| Crystal | Space group | System | Method | Remark | Result |
|---|---|---|---|---|---|
| TiSi<sub>2</sub>O<sub>6</sub> (amorphous) | - | one Kr atom | PBE0-D3(BJ) on r²SCAN+rVV10 geometries | not checked against measurements; a learned potential made the glass | median of E<sub>TS</sub> − E<sub>gas</sub> for permeation over 5 cells (TS: highest point of the easiest path through the glass, gas: free-gas reference state) 2.03 eV |
| 4H-SiC | P6<sub>3</sub>mc | Al interstitial defect, 4H host, defect charge +1 | PBEsol (partly with r²SCAN force constants) + T-matrix | not checked against measurements; the defect's scattering is probably a little low; a charged defect's resonance can depend on the cell's size; from a small supercell, whose images affect the defect strongly | first (lowest) phonon-scattering resonance frequency, from phase shifts, whether sharp or broad 4.9 THz |
| hydroxylated α-Al2O3(0001), with 15.3 bridging OH per nm² | - | Cl atom (in Cl3Ga; bonded to Ga; accepting an H bond from O; one of 6 alike) of reacted Ga2Cl6 (split into 2 × Cl3Ga (on O)), coverage 0.73 per nm² | r²SCAN+rVV10 | other products may be lower | bond length d(Cl-Ga) 2.17 angstrom; hydrogen-bond distance to the H of the donor O–H group 2.16 angstrom; Δz above the uppermost heavy atom of the adsorbate-free surface 2.9 angstrom |
| the aqueous cleavage of the Si-Ge bond of Si(OH)3-GeH3 (a cluster model of SiGe) by HF with H3O⁺ | - | 3 further explicit waters, etchant at 1 mol/L, its parts already together, associative path | LC-ωPBE-D3(BJ)/SMD//B3LYP-D4 | this method missed its lab check; ωB97M-V's barriers for Ge and SiGe are far above those from measured etch rates | Gibbs free energy of activation ΔG‡ at 25 °C for the greatest climb from the reactants or any previously reached minimum 96.6 kJ mol⁻¹; common logarithm of the transition-state theory (TST) rate per bond per second with 1 molar pre-associated etchant at 25 °C -4.1 |
| gallium nitride GaN | P6<sub>3</sub>mc | cleavage along a (10-10) plane doped with P at N sites, wurtzite, 1.51 P atoms/nm² (1 per 4 primitive surface cells), charge-neutral supercell, cleaved across an interlayer spacing of 1.84 Å, both faces terminated by Ga and N, P at the relaxed surface after cleavage | DFT (r2SCAN) | may be a surface state | ionization energy from the highest occupied level of the P-containing surface 5.53 eV |
| an N vacancy with added O near the interface of Si3N4 on the polar faces of Al0.25Ga0.75N | - | 1.4 Å into the Al0.25Ga0.75N from interface 1, the metal face, (0001), of Al0.25Ga0.75N against Si3N4 | hybrid DFT (HSE06) | one site in one model; one charge is only metastable; this method missed its lab check | +1/-1 trap level above the Al<sub>0.25</sub>Ga<sub>0.75</sub>N valence band edge 4.03 eV |
| m-HfO<sub>2</sub> | - | Mg substituting for Hf paired with Sc substituting for Hf, lowest-energy structure taken separately for each charge | DFT (r2SCAN) | the pair may not be bound; not checked against measurements | lowest principal value of the defect elastic dipole, q = -3, Fermi energy at the valence-band maximum (expansion positive) -2.3 eV; intermediate principal value of the force dipole tensor (elastic dipole, positive for dilation of the crystal) in the -3 charge state, E<sub>F</sub> at the valence band top 1.3 eV; largest principal value of the elastic dipole tensor in charge state -3 with the Fermi level at the VBM (positive for lattice expansion) 12.9 eV |
| Sb substituting for Si near the interface between Si<sub>4</sub>O<sub>5</sub>N<sub>2</sub> and Si(001) | - | site with 1 N and 3 O neighbors in amorphous Si<sub>4</sub>O<sub>5</sub>N<sub>2</sub>, 1.2 Å away from interface 2 | DFT (r2SCAN) | one site in one model; not converged with the cell's size; the same calculation in HSE06 missed its lab check | +1/0 trap level above the silicon valence band edge 0.52 eV; 0/-1 trap level above the silicon valence band edge 0.74 eV |
| amorphous InGaZnO4 with 6.9 OH per nm² | - | surface O atom (bonded to 2 Zn, and to Zr of the adsorbate; accepting an H bond from O; 1.7 Å below the adsorbate-free surface's top heavy atom) beside the adsorbed product of the step O-H* + O-Zr(NMe2)3* → (O)2Zr(NMe2)2* + HNMe2 (earlier: Zr(NMe2)4 binds at O-H and loses NMe2 as HNMe2), coverage 0.86 per nm² | r²SCAN ΔSCF on r²SCAN+rVV10 geometries | its lab check passed, but had no case like this; one small patch, and a learned potential made the glass; the surface is metastable, as it has a lower form; the product may have lower forms | O 1s binding energy (referenced to the vacuum level of the adsorbate-free surface, calibrated to one measured line) 534.28 eV; O 1s binding energy shift relative to the substrate peak -0.26 eV; ΔBE_initial(O 1s) vs. substrate peak -0.32 eV; O 1s core-level shift from the substrate line (final-state part only) 0.06 eV |
| wurtzite AlN | P63mc | P on Al's site, net spin 1 μB at charge -1 and 0 μB at charge -2 | HISS | one charge is never the lowest (negative U) | ΔQ (-1/-2) 1.50 amu^½ Å; maximum ionic displacement between the -1 and -2 charge states 0.21 angstrom |
| initially bare Si(100), with buckled dimers (p(2×2)), after adsorbing 5.1 I per nm² | - | 1.18 nm² cell | r²SCAN+rVV10 | - | avg. Bader partial charge, added I on 1 Si -0.53 e; r(I-Si), average bond length for added I atoms bonded to 1 Si 2.453 angstrom |
| h-BN | P63/mmc | B on N's site next to N on B's site, at the measured lattice, charge 0 | DFT (r2SCAN) | such values missed their lab check | N 1s XPS binding energy shift from the pristine host (initial-state approximation, one atom 0.5 Å away from the defect center) 1.23 eV; N 1s XPS binding energy shift from the pristine host (initial-state approximation, one atom 2.0 Å away from the defect center) 1.22 eV; N 1s binding energy shift from the defect-free crystal in the initial-state approximation, for one atom 2.4 Å from the defect centre (lower value of 2 site types at this distance) -0.55 eV; initial-state N 1s core-level binding energy shift relative to the pristine crystal for an atom 2.4 Å from the defect center (higher value of 2 inequivalent site types at that distance) -0.20 eV; N 1s XPS binding energy shift from the pristine host (initial-state approximation, one atom 2.5 Å away from the defect center) 0.62 eV; N 1s XPS binding energy shift from the pristine host (initial-state approximation, one atom 3.0 Å away from the defect center) 0.19 eV |
| amorphous In-Ga-Zn oxide (In:Ga:Zn = 5:1:6) | - | 10 non-hydroxyl O atoms (those within 4 Å of the defect) at interstitial H (charge +1; as a hydroxyl; nearest metals In at 2.6 Å, In at 2.6 Å, Zn at 2.7 Å, Zn at 2.7 Å and In at 3.0 Å) | DFT (r2SCAN) | not checked against measurements; a learned potential made the glass; without the cell's charged background, about 0.2 eV higher per unit of positive charge | average defect-induced change in the initial-state O 1s binding energy of the same atoms -0.11 eV |
| ZrSSe (Se-Zr-S from the bottom) on HfSe<sub>2</sub> bilayer with the HfSe<sub>2</sub> layer on AbC and the ZrSSe layer on BcA sites | - | stacking listed bottom to top, anions in uppercase, layers strained to a common in-plane lattice constant | HSE06-D3(BJ) on r²SCAN+rVV10 geometries | not checked against measurements | dipole potential step (upper vacuum relative to lower vacuum) 53.0 mV |
| rhombohedral Bi<sub>2</sub>Te<sub>3</sub> | - | S substituting for Te, Wyckoff site 6c, coordinated by 3 Bi and 2 Te at an average distance of 3.36 Å, under the growth conditions most favorable for the defect, Δμ_S = -0.35 eV and Δμ_Te = 0 eV relative to the elements | r²SCAN+rVV10 with HSE06 band edges | not checked against measurements | formation energy in the +2 charge state with the Fermi level at the valence band maximum 0.94 eV; formation energy in the 0 charge state with the Fermi level at the valence band maximum 0.35 eV; formation energy with the Fermi level at midgap 0.35 eV |
| Ba-W co-doped m-Hf<sub>0.5</sub>Zr<sub>0.5</sub>O<sub>2</sub> (P21/c), 6.25 cat% Ba and 6.25 cat% W | - | σ = 0, single SQS configuration, Hf<sub>14</sub>Zr<sub>14</sub>Ba<sub>2</sub>W<sub>2</sub>O<sub>64</sub> | HSE06 on r²SCAN+rVV10 geometries | not checked against measurements | theoretical energy gap (counting any defect levels) 4.08 eV |
| aqueous-phase H<sub>2</sub>PO<sub>4</sub>⁻ attack cleaving the Ti–N linkage of the Ti(OH)<sub>3</sub>-NHTi(OH)<sub>3</sub> cluster representing an oxidized titanium nitride surface | - | 1 M etchant, 3 extra explicit solvent waters, competing path to the lowest found, bond from metal to incoming group forms first | PBE0-D3(BJ)/SMD//B3LYP-D4 | this method missed its lab check; the metal has fewer neighbors than in many solids, so may react far more easily than its film; the metal may hold too few waters; ωB97M-V's barriers on metals are below measured ones; forms with a further bridge, which can be much lower, were left out | Gibbs free energy of activation ΔG‡ at 25 °C for the greatest climb from the reactants or any previously reached minimum 32.1 kJ mol⁻¹ |
| (111) CdF<sub>2</sub> | - | reaction Cd* + 2 F* + 2 H(Me2amd)(g) → Cd vacancy + Cd(Me2amd)2(g) + 2 HF(g) (Me2amd = N,N'-dimethylacetamidinate) at a top Cd atom (originally bonded to 7 F), in-plane supercell area: 1.50 nm2 | rev-vdW-DF2//r²SCAN+rVV10 | r2SCAN+rVV10 missed its lab check on which materials etch | total reaction energy per atom removed 3.75 eV |
| adsorbed Ti monomer on Ta(110) stretched biaxially by 3% | - | - | transition-state theory on r²SCAN+rVV10 | not checked against measurements; functionals disagree on its spin | k<sub>hop</sub> per path along the easiest direction (T = 25 °C) 6.1e+07 s⁻¹; k<sub>hop</sub> per path along the easiest direction (T = 100 °C) 5.1e+08 s⁻¹; k<sub>hop</sub> per path along the easiest direction (T = 250 °C) 5.7e+09 s⁻¹; k<sub>hop</sub> per path along the easiest direction (T = 400 °C) 2.2e+10 s⁻¹ |
| the reaction Ir(hfac)(CO)2* → Ir(hfac)(CO)* + CO* on Ir(111) precovered with 4.3 C2H5 per nm² | - | 1.61 nm² cell, hfac: hexafluoroacetylacetonate | RPBE//rev-vdW-DF2 | any barrier to entering the layer is left out | TS energy vs. gas-phase reactant 1.65 eV |
| amorphous In-Zn mixed oxide with a molar In-to-Zn ratio of 2:1 | - | Zn atom (bonded to 4 O; 2.02 Å from the defect) at an O vacancy (charge +2; the missing O was bonded to 1 In and 3 Zn; nearest metals Zn at 1.8 Å, Zn at 2.0 Å, In at 2.7 Å, Zn at 2.7 Å and In at 3.3 Å) | DFT (r2SCAN) | not checked against measurements; a learned potential made the glass; without the cell's charged background, about 0.2 eV higher per unit of positive charge; with the core hole its sign may differ | initial-state ΔBE(Zn 1s) vs. the Zn mean in the defect-free film 0.42 eV; ΔE<sub>B</sub>(Zn 1s, initial state) with respect to the same site in the defect-free cell 0.08 eV |
| the first transition state in the aqueous cleavage of the Si-O bond of Si(OH)2F-OSiH3 (a cluster model of SiO2) by HF2⁻ | - | 2 further explicit waters, etchant at 1 mol/L, associative path; at this point: Si-F forms | ωB97M-V/SMD//B3LYP-D4 | - | Wiberg bond index (WBI) for the Si-O bond to the departing group 0.70; q<sub>IAO</sub>(central Si) 1.96 e; IAO charge on the leaving O -1.02 e; Wiberg index for the partially formed Si-F bond 0.21 |
| intermetallic Al<sub>3</sub>Hf | I4/mmm | unsupported Ø 0.44 nm nanowire with [001] axial orientation, made, D0₂₂ phase, 8 atoms per 1D unit cell, Al<sub>6</sub>Hf<sub>2</sub> | PBEsol on rescaled r²SCAN geometries | not checked against measurements; partly reconstructed from the ideal cut | formation energy per atom relative to the parent bulk crystal at 0 K 1.963 eV per atom; energy relative to bulk, normalised to the nominal surface area (T = 0 K) 2.05 J/m² |
| β-phase Si<sub>3</sub>N<sub>4</sub> (0001) surface with areal densities of 6.0 NH<sub>2</sub>/nm² and 6.0 NH/nm² | - | band of the Hf-N stretch of NH2 bonded to Hf and N (mixed with the symmetric Hf-N stretch of NH2 bonded to Hf and Si; one mode per cell) at the reacting site after the step N-HfCl3* + N2H4 → N-HfCl2(NHNH2)* + HCl (earlier: HfCl4 binds at N-H and loses Cl as HCl), slab model with a cell area of 1.5 nm² | rev-vdW-DF2 | not checked against measurements; the product may have lower forms; less sure, as it couples to atoms that were held | surface-normal component of the infrared intensity per cell 1.9 km/mol |
| rhodium silicide RhSi | Pnma | Pd dissolved, chemical potentials bounded by the elemental phases or spontaneous vacancy formation, competing compounds not considered | DFT (r2SCAN) | not checked against measurements | activation energy for interstitial diffusion at equilibrium under Rh-rich conditions, referenced to the most stable site 2.96 eV; activation energy for interstitial diffusion at equilibrium under Si-rich conditions, referenced to the most stable site 4.65 eV |
| reaction Ni(CH2CHCH2)(Cp)* → Ni(CH2CHCH)(Cp)* + H* on Ni-terminated δ-Ni2Si(100) (axes b < a < c) precovered with 5.7 CH3 per nm² | - | periodic surface cell of 1.05 square nanometres | optB88-vdW//rev-vdW-DF2 | the same calculation in rev-vdW-DF2 missed its lab check on clean surfaces' barriers; the layer rearranges into a higher form than its reference, and a lower one may exist; it binds differently on the clean surface | ΔE<sub>a</sub>,app (covered − clean), with gas-phase reference states 2.68 eV |
| a-Ga<sub>2</sub>O<sub>3</sub> | - | Ga atom (bonded to 5 O; 2.64 Å from the defect) (the lower in coupling of 2 such) at an O vacancy holding two H (charge +2; as one H on metal and a hydroxyl; the missing O was bonded to 3 Ga; nearest metals Ga at 1.7 Å, Ga at 2.1 Å, Ga at 2.9 Å, Ga at 3.3 Å and Ga at 3.4 Å) | LAK on r²SCAN geometries | such values missed their lab check; a learned potential made the glass | ⁷¹Ga QCC (C_Q) -24.0 MHz |
| C-type La<sub>2</sub>O<sub>3</sub> | - | B substituting for O | r²SCAN with HSE06 band edges | r2SCAN misplaces the host's 4f levels; a charge may not be stable; the host's gap may be too narrow | (4+/3+) charge transition level above the VBM 3.21 eV; (4+/3+) charge transition level below the CBM 1.71 eV; (1−/2−) charge transition level above the VBM 4.54 eV; (1−/2−) charge transition level below the CBM 0.39 eV; (2−/3−) charge transition level above the VBM 4.75 eV; (2−/3−) charge transition level below the CBM 0.17 eV |
| gaseous Si(allyl)(OMe)3 | - | name: (allyl)trimethoxysilane | G0W0@ωB97X-D3(BJ)//ωB97X-D3(BJ) | - | E<sub>B</sub> of occupied level 1 (numbered from the HOMO, degenerate levels grouped) 9.4 eV; E<sub>B</sub> of occupied level 2 (numbered from the HOMO, degenerate levels grouped) 10.9 eV; E<sub>B</sub> of occupied level 3 (numbered from the HOMO, degenerate levels grouped) 11.1 eV; E<sub>B</sub> of occupied level 4 (numbered from the HOMO, degenerate levels grouped) 11.6 eV; E<sub>B</sub> of occupied level 5 (numbered from the HOMO, degenerate levels grouped) 12.3 eV; E<sub>B</sub> of occupied level 6 (numbered from the HOMO, degenerate levels grouped) 12.4 eV |
| reaction CuH* → Cu* + H* on Al/Cu-terminated η2-CuAl(001) (axes b < c < a) | - | - | harmonic transition-state theory on r²SCAN+rVV10//rev-vdW-DF2 | the same calculation in rev-vdW-DF2 missed its lab check on barriers | log10 of the forward rate constant in s⁻¹ at 200 °C 1.2; log10 of the forward rate constant in s⁻¹ at 300 °C 3.4; log10 of the forward rate constant in s⁻¹ at 400 °C 4.9; log10 of the reverse rate constant in s⁻¹ at 300 °C, per site at unit coverages 9.6 |
| 2H-WSe<sub>2</sub> | - | missing W atom paired with a H interstitial defect, 2H polytype, at the measured lattice, charge -2, Cs but nearly C2v symmetry, local vibrational mode: the highest of 3 | DFT (PBEsol) | - | harmonic vibrational wavenumber 1198 cm^-1 |
| the reaction Ni(CH2CHCH2)* + H* → Ni* + CH3CHCH2* on Al-terminated Ni2Al3(10-11) | - | - | optB88-vdW//rev-vdW-DF2 | this method puts whole depositions too far uphill | reaction energy relative to isolated adsorbed species, without coadsorbate interactions 0.09 eV |